Simulation summary

Crystal; Symmetry; Case; Theory; Remark; Result
BiInO2; R-3m; Cd_In, 1 in 7; DFT-PBEsol; doubtful; substitution energy 1.0 eV
Sb2SiZr6; P31m; -; DFT-PBEsol; -; density of states within about 0.4 eV of the Fermi energy 0.625 states/eV per atom
Al4Fe7Ga; P-3m1; -; PET-OMat-S (machine-learned potential); -; formation energy per atom -0.2 eV/atom
Ag8Ni; I4/mmm; (110) surface plane, 12.0 Å film; EAM (force field); -; specific surface energy 0.9 J/m²
NbSe8TiW2; P-6m2; neutral Ti_W, 36-atom cell; optB88-vdW; -; density of states within about 0.4 eV of the Fermi energy 0.497 states/eV per atom
Br5InTl4; I4/m; (110) surface plane, 22.0 Å film; DFT-HSE06; -; CBM depth below vacuum 2.7 eV
Cd8O15SeZn8; R3m; -; vdW-DF-cx; -; maximum spin magnetic moment on a single atom 0.000 μB
In4LaScY2; R-3m; (11-20) surface plane, 13.1 Å film; DFT-PBEsol; -; specific surface energy 1.0 J/m²